Simulation summary

SrNiIn₄ (No. 63); r²SCAN; bulk modulus: 56 GPa
LiBe2BO4 (I-4); r²SCAN; bulk modulus: 209 GPa
Al₂CN (No. 6); r²SCAN; bulk modulus: 172 GPa
rhombohedral HgTiO₃ (No. 161); r²SCAN; bulk modulus: 154 GPa